Computed values

- O₄PbZr [P2/c, no. 13]: DFT-PBEsol ρ_calc 7.66 g/cm³, signed distance to the hull of all other phases (positive above) 44 meV per atom
- OTi₂Zr [Cmmm, no. 65]: DFT-r2SCAN hyperbolic window width ΔE 0.00 eV, C* (CIE L*C*h) 3, L* value 80, color coordinate a* 0.00, CIELAB b* 2, plasma energy (minimum over polarisation directions) 3.29 eV
- BaY2MgO5 [Immm]: DFT-r2SCAN κ_ph,a (300 K, r2SCAN BTE) 4.70 W/(m·K), BTE-calculated b-direction phonon thermal conductivity κ_ph at room temperature in r2SCAN 3.95 W/(m·K), phonon thermal conductivity along the c axis at room temperature from r2SCAN Boltzmann transport calculations 3.12 W/(m·K), Λ at κ_cum/κ_L = 0.5 (r2SCAN phonon BTE, 300 K) 6.1 nm, mean κ_lat at room temperature with no phonon–isotope scattering (r2SCAN phonon BTE) 3.95 W/(m·K), relative weight of four-phonon processes in the scattering of heat-conducting phonons at room temperature (r2SCAN Boltzmann transport) 10.4 %
- Fe7Ge [Fm-3m], (111) surface: DFT-r2SCAN E_surf 2.04 J/m²
- m-lithium zirconium oxide: DFT-r2SCAN ρ_calc 4.19 g/cm³, signed distance to the hull of all other phases (positive above) -18 meV per atom, crystal binding energy relative to isolated atoms 5.85 eV/atom; vs experiment: density 4.15 g/cm³
- F₃LiV [R3c, no. 161]: r²SCAN+U magnetic moment 0.60 μB/atom
- ordered Mg₀.₂₅Zn₀.₇₅Te [P-43m, no. 215], carriers: holes, per-atom: 0.05: DFT-r2SCAN SC transition temperature (r2SCAN, hole-doped, 0.05 h⁺/atom) 0.0 K, superconducting T_c from an anisotropic r2SCAN calculation at a hole concentration of 0.05 per atom 0.0 K, r2SCAN electron-phonon coupling constant λ at a doping of 0.05 holes per atom 0.208, Allen–Dynes log-average phonon frequency (0.05 holes/atom, r2SCAN) 9.2 meV
- CoScSi [Pnma, no. 62]: r²SCAN+rVV10 magnetic moment 0.00 μB/atom
- O₆Sc₂Se [P2₁2₁2₁, no. 19]: DFT-r2SCAN lattice thermal conductivity along the most conductive direction at room temperature (BTE, r2SCAN) 5.44 W/(m·K)
- CdMg₂O₃ [P-3m1, no. 164]: Boltzmann equation in r²SCAN r2SCAN BTE coherent share of κ_lat at room temperature 3.72 %, lattice thermal conductivity anisotropy ratio κ_max/κ_min at room temperature (BTE, r2SCAN) 1.46, lowest principal lattice thermal conductivity at room temperature from the phonon Boltzmann equation with r2SCAN force constants 7.99 W/(m·K), r2SCAN BTE mode-averaged phonon linewidth normalized by frequency at room temperature 1.88 %, κ_l,avg (300 K, phonon BTE, r2SCAN) 10.44 W/(m·K)
- Pt₄Rh₅ [I4/mmm, no. 139], (211) face: DFT-r2SCAN E_surf 2.23 J/m²
- anticotunnite dilithium oxide: DFT-r2SCAN calculated E_gap 6.58 eV; vs experiment: Li2O (Fm-3m): band gap 8.0 eV (single crystal)
- Na2ZrSe3 [C2/m]: DFT-HSE06 BTE-calculated κ_latt in the direction of easiest heat flow at room temperature (DFT-HSE06) 1.58 W/(m·K)
- As₃Rb₂ [Fmmm, no. 69], (111) face: DFT-r2SCAN E_vac − E_VBM 2.82 eV
- NaNb₂O₄ [Imm2, no. 44]: G0W0 from r²SCAN G0W0/r2SCAN relative band narrowing at E_F 1 %, occupied band width W_occ (G0W0 starting from r²SCAN) 0.67 eV, G0W0 quasiparticle weight at the Fermi level (r2SCAN starting point) 0.586
- Al₃Sc₄Zn [Im-3m, no. 229]: DFT-r2SCAN ρ_calc 3.55 g/cm³, signed distance to the hull of all other phases (positive above) -1 meV per atom, crystal binding energy relative to isolated atoms 4.01 eV/atom, electronic density of states at the Fermi level N(E_F) 0.42 per eV per atom
- Pb2Ti3O8 [C2/m]: DFT-r2SCAN ρ_calc 6.32 g/cm³, signed distance to the hull of all other phases (positive above) 27 meV per atom, crystal binding energy relative to isolated atoms 5.95 eV/atom
- Ga₂Mn₅Si [I4/mmm, no. 139]: DFT-r2SCAN rigidity modulus 85 GPa, E-modulus 209 GPa
- AlGeNi₆ [P4/mmm, no. 123]: DFT-r2SCAN ρ_calc 8.53 g/cm³, signed distance to the hull of all other phases (positive above) 0 meV per atom, crystal binding energy relative to isolated atoms 4.76 eV/atom, electronic density of states at the Fermi level N(E_F) 0.65 per eV per atom
- MgN₂Zn₂ [Ibca, no. 73]: DFT-r2SCAN ρ_calc 5.19 g/cm³, signed distance to the hull of all other phases (positive above) 0 meV per atom
- BaTi(PO4)2 [C2/c]: DFT-r2SCAN mean sound velocity (Debye average) 3.66 km/s, maximum speed of sound in any direction 7.54 km/s, speed of the slowest acoustic mode in its slowest direction 2.59 km/s, polycrystalline acoustic impedance 21.6 MRayl, minimum lattice thermal conductivity at room temperature (Cahill model) 1.05 W/(m·K)
- AlMg₂Sc [P4mm, no. 99]: DFT-r2SCAN orientationally averaged coefficient of linear thermal expansion α_L at room temperature from fully quasiharmonic r²SCAN calculations 18.8 ×10⁻⁶ K⁻¹, degree of cancellation of the positive thermal expansivity contribution by negative-γ phonon modes at room temperature (r2SCAN meta-GGA) 0.00 %
- O₇Zn₃Zr₂ [Cmc2₁, no. 36]: DFT-HSE06 calculated minimum vertical gap between the valence and conduction bands 4.56 eV, calculated band gap with SOC 4.56 eV
- CaCd₄O₅ [I4/m, no. 87]: DFT-HSE06 calculated minimum vertical gap between the valence and conduction bands 2.59 eV